Within DFT-r2SCAN, a Si DB with three O nearest neighbours near the Si(110)/SiO₂ interface (model #2) (within non-crystalline SiO₂, 3.5 Å from interface no. 1) (remark: one site in one model; shallow levels aren't counted) is found to have a stable charge state at the Si VBM of 1 e and an equilibrium defect charge for the Fermi level at EC of Si of 0.00 e.